Simulation summary

Q: What does PBEsol give for the Al_In^{×} defect (site 2 of 3) in AlIn3Sc4N8 (Pm) (relative to the pure elements, supercell of 32 atoms)?
A: The formation energy is -2.33 eV.